DFT results

## amorphous HfO2 bearing 6.7 OH groups per square nanometer, surface Hf atom (bonded to 6 O, and to O of the adsorbate; 3.2 Å below the adsorbate-free surface's top heavy atom) beside reacted HCOOH (split into CHO2 (on Hf) and H (on O)), adsorbed at an areal density of 0.84/nm²
HSE06 ΔSCF on r2SCAN+rVV10 geometries results
remark: its lab check passed, but had no case like this; one small patch, and a learned potential made the glass; its calibration, in a metal, may not carry over; other products may be lower; less sure for a transition metal in a compound
hafnium 4f7/2 ionisation energy referred to the adsorbate-free surface's vacuum level after calibration against a single measured line: 20.71 eV

## β-Si3N4 (0001) facet functionalized with NH2 at 6.0/nm² and NH at 6.0/nm², Hf atom (in H6HfN3; bonded to 3 N, and to 3 N of the surface) of the adsorbed product of the step N-HfCl(NH2)2* + NH3 → N-Hf(NH2)3* + HCl (earlier: HfCl4 binds at N-H and loses Cl as HCl, then NH3 replaces the grafted group's Cl with NH2, releasing HCl (twice)), adsorbed at an areal density of 0.67/nm²
HSE06 ΔSCF on r2SCAN+rVV10 geometries results
remark: its lab check passed, but had no case like this; its calibration, in a metal, may not carry over; the product may have lower forms; less sure for a transition metal in a compound
hafnium 4f7/2 ionisation energy referred to the adsorbate-free surface's vacuum level after calibration against a single measured line: 19.13 eV

## α-cristobalite SiO2(101) with 4.9 single silanols per nm², Hf atom (in C10H10ClHf; bonded to Cl and 10 C, and to O of the surface) of the adsorbed product of the step O-H* + HfCp2Cl2 → O-Hf(C5H5)2Cl* + HCl, coverage 0.61 per nm²
PBEsol ΔSCF on r2SCAN+rVV10 geometries results
remark: its lab check passed, but had no case like this; its calibration, in a metal, may not carry over; the product may have lower forms; less sure for a transition metal in a compound
hafnium 4f7/2 ionisation energy referred to the adsorbate-free surface's vacuum level after calibration against a single measured line: 22.05 eV